Simulation summary

ordered In₀.₂₅Al₀.₇₅As (Pm), at 0.5 GPa
functional: PET-MAD-S 1.6 (machine-learned potential)
average volume per atom: 24.0 Å³ per atom

ordered InSb₀.₇₅P₀.₂₅ (P4̄3m)
functional: PET-OMAD-S (machine-learned potential)
empirically predicted hardness H_V: 2.973 GPa
polycrystalline longitudinal elastic wave velocity v_l: 3.642 km/s
transverse elastic wave velocity in the polycrystal: 1.885 km/s
θ_D from elastic constants: 197.8 K